[DFT-r2SCAN] silicon (Fd-3m), substitutional As on the Si site at the 90° Shockley partial dislocation, Burgers vector 1/6⟨112⟩, line along ⟨110⟩, glide plane (111), core structure: glide set, with the single-period reconstruction, one defect per 15.4 Å of line: nearest-neighbour distance of As in the bulk, charge state +1 = 2.42 Å, Lowdin charge of As, bulk defect in charge state +1 = 0.04 e